DFT results

IrLa2O7Ru (Imma, no. 74) by SCAN => net spin moment 0.00 μ_B/atom